BiNO2F6 [Cmmm, orthorhombic], at 3 GPa | rVV10 (remark: doubtful: it relaxed to a cell whose proportions differ from the given one's by over 8%) | lowest Γ-point phonon frequency excluding acoustic modes (imaginary reported as negative) -54.01 cm-1
MgZn2P2 [P-3m1] | r2SCAN50 | computed lowest direct band-gap energy E_dir 4.403 eV